Computed values

La3Ir(021) slab in Pnma; DFT (r2SCAN); surface energy γ: 0.8 J m-2
CdGaSbTe in R3m, (10-14) surface; r²SCAN+rVV10; surface energy γ: 0.6 J m-2
CuIn3P2Se2(001) slab in P-4m2; DFT (r2SCAN) (remark: may be polar); surface energy γ: 0.9 J m-2
Sb2AsS2(20-1) slab in C2/m; r²SCAN+D4; surface energy γ: 0.2 J m-2
HfTa5Nb6(123) slab in Immm; DFT (r2SCAN); surface energy γ: 2.3 J m-2
orthorhombic PtGe(001) slab; r²SCAN+rVV10; surface energy γ: 1.4 J m-2
MgZnGe2As4 in I-4, (102) surface; r²SCAN+rVV10; surface energy γ: 0.8 J m-2
Bi4Si3O12 in I-43d, (211) surface; r²SCAN+rVV10; surface energy γ: 1.1 J m-2
Cu2InAlS4(110) slab in I-4; DFT (r2SCAN); surface energy γ: 0.6 J m-2
K2AlF5(100) slab in P4/mmm; r²SCAN+rVV10; surface energy γ: 0.4 J m-2
AgSn4Se8(01-15) slab in R-3m; r²SCAN+rVV10; surface energy γ: 0.4 J m-2
CuGe2As3 in Cc, (13-1) surface; DFT-PBEsol; surface energy γ: 0.7 J m-2
V2CAs MAX phase(10-12) slab; DFT (r2SCAN); surface energy γ: 1.8 J m-2
monoclinic NiWO4(110) slab; r²SCAN+U; surface energy γ: 1.0 J m-2
Fe7InN2(100) slab in Fm-3m; DFT (r2SCAN); surface energy γ: 1.4 J m-2
Ag3Al in R3, (3-1-21) surface; DFT (r2SCAN); surface energy γ: 1.2 J m-2
Hf2ZrC2(010) slab in C2/m; DFT (r2SCAN); surface energy γ: 2.7 J m-2
CaNiN(102) slab in P42/mmc, no spin; DFT (r2SCAN); surface energy γ: 1.5 J m-2
Sr2TmBiO6(001) slab in P21/c; DFT (r2SCAN); surface energy γ: 1.2 J m-2
CCl2F2(011) slab in Fdd2; r²SCAN+rVV10; surface energy γ: 0.1 J m-2
Ta2AlC MAX phase in P63/mmc, (10-10) surface; DFT (r2SCAN); surface energy γ: 2.2 J m-2
Ba3ZnO4(100) slab in Cmc21; DFT (r2SCAN); surface energy γ: 0.5 J m-2
Sr4FeO6(12-32) slab in R-3c; DFT (r2SCAN); surface energy γ: 0.8 J m-2
hexagonal Pd2Ge in P-62m, (20-21) surface; r²SCAN+rVV10; surface energy γ: 1.6 J m-2
Hf2ZrN4(100) slab in Pnma; r²SCAN+rVV10; surface energy γ: 2.0 J m-2
TiW2Re in Immm, (010) surface; DFT (r2SCAN); surface energy γ: 3.3 J m-2
V5AlC2(013) slab in Immm; DFT (r2SCAN); surface energy γ: 2.6 J m-2
MgZnPtO4 in P4122, (103) surface; DFT (r2SCAN) (remark: may be polar); surface energy γ: 1.9 J m-2
SmMoO4F(010) slab in P21/c; DFT (r2SCAN); surface energy γ: 0.5 J m-2
Hf2TiN(105) slab in Immm; DFT (r2SCAN); surface energy γ: 2.1 J m-2
SmCuIn2(010) slab in Cmcm; DFT (r2SCAN); surface energy γ: 0.9 J m-2
MnP-type NiGe(210) slab, no spin; DFT (r2SCAN); surface energy γ: 1.4 J m-2